Calculated properties

ordered TiGe₀.₅Si₁.₅ [P2/c], ε_biax = +2% in the (001) plane
functional: PET-OMat-S (machine-learned potential)
energy relative to the unstrained cell: 9.011 meV/atom
mean in-plane stress, positive in tension: 4.735 GPa

La₂Ru₃Fe₃Si₄ [P2/m], uniaxial strain ε = -0.5% along [010]
functional: DFT-PBEsol
remark: doubtful
energy relative to the unstrained cell: 0.270 meV/atom

TaMoCo₆ [P6̄m2], ε_biax = -0.75% in the (0001) plane
functional: PET-OMat-S (machine-learned potential)
energy relative to the unstrained cell: 2.100 meV/atom
mean in-plane stress, positive in tension: -3.858 GPa

ordered AlSe₀.₅S₀.₅, nanosheet, -1.5% equibiaxial in-plane strain
functional: PBE+D3
energy relative to the unstrained cell: 4.309 meV/atom
mean in-plane stress, positive in tension: -1.581 N/m

ordered In₀.₅Ga₀.₅N [P3m1], uniaxial strain ε = +0.75% along [11̄00]
functional: DFT-PBEsol
energy relative to the unstrained cell: 0.421 meV/atom
uniaxial stress, positive in tension: 1.449 GPa

SnGeSi [P3m1], uniaxial strain ε = +2.4% along [0001]
functional: GFN1-xTB (tight binding)
energy relative to the unstrained cell: 4.262 meV/atom
uniaxial stress, positive in tension: 2.183 GPa

Ba₂NbTiO₆ [P4/mmm], ε_biax = +2% in the (110) plane
functional: PET-OMAD-S (machine-learned potential)
energy relative to the unstrained cell: 10.71 meV/atom
mean in-plane stress, positive in tension: 6.358 GPa

GaAlAs2 [P-4m2], -1.5% biaxial strain in the (001) plane
functional: PET-OMAD-S (machine-learned potential)
energy relative to the unstrained cell: 3.209 meV/atom
mean in-plane stress, positive in tension: -1.527 GPa